Calculated properties

Formula	Space group	System	Theory	Remark	Result
Ca2Se3	P-1, No. 2	-	HSE06 hybrid DFT	-	ΔEf -1.61 eV/atom
YAu2GaAl	P4/nmm	-	r2SCAN meta-GGA	-	reflectance at 589 nm 53.30 %; n at 589 nm 2.000; 193 nm extinction coefficient 2.116
Nb5Pb	Cmmm, No. 65	-	DFT (PBEsol)	-	cell volume per atom 18.3 Å³ per atom
Sc3CrHf3N8	R-3m, No. 166	-	PBEsol+DMFT	-	highest long-lived on-site d-electron moment in the paramagnetic (PM) phase 2.692 μ_B; maximum instantaneous local moment of a d shell 2.989 μ_B
Co2Pt2Ni3	C2/m, No. 12	+2.4% [010] uniaxial strain	DFT (PBEsol)	-	net magnetic moment μ 0.90 μB/atom
carbon dioxide	P42/mnm, No. 136	pressurized to 1.5 GPa	optB88-vdW	doubtful	harmonic mean of the directional hole effective masses 2.308 m_0
HfTiCo2B6	C2/m, No. 12	-	HSE06 hybrid DFT	-	density of states within about 0.4 eV of the Fermi energy 0.131 states/eV per atom
V4Nb2MoWTe16	Amm2, No. 38	-	rVV10	-	unit-cell parameter a 13.88 angstrom; cell length b 7.328 angstrom; unit-cell parameter c 12.69 angstrom; theoretical density 6.973 g/cm³; average nearest-neighbor distance 2.761 angstrom
W2B3	Cmcm	-	DFT (PBEsol)	-	cell volume per atom 9.3 Å³ per atom
CdBiAsO5	P-1	-3% biaxial strain in the (001) plane	r2SCAN meta-GGA	doubtful	harmonic mean of the directional hole effective masses 1.762 m_0
YIrAl	P-62m, No. 189	using the UIrAl cell parameters	HISS	-	calculated band gap 0.00 eV
PtAu4Ag4	I4/mmm	-	EAM (force field)	-	cell volume per atom 16.5 Å³ per atom
Cu2ZnZrS4	Pmn21, No. 31	-	BLYP	-	harmonic mean of the directional hole effective masses 1.149 m_0
Mg2Hg3SSe4	R3m, No. 160	-	HSE06 hybrid DFT	-	calculated band gap 0.68 eV
MnFe4Pt3Ni4	Pmmm, No. 47	-	optB86b-vdW	-	density of states within about 0.4 eV of the Fermi energy 0.946 states/eV per atom; spin polarization ratio near the Fermi energy -44.38 %; largest local spin magnetic moment μ_spin 3.315 μ_B
KBe2BO3F2	R-3c, No. 167	applied [11-20]–[0001] shear of +4.5%	r2SCAN meta-GGA	-	average nearest-neighbor distance 1.585 angstrom; shortest B–neighbor distance in the first coordination shell 1.369 angstrom; maximum first-shell B–neighbour separation r_max 1.374 angstrom